{"formula": "Sc2HBr3", "sg": "C2/m, #12", "xc": "r²SCAN+rVV10", "principal component of the electric field gradient at the hydrogen site [×10²¹ V/m²]": -0.02}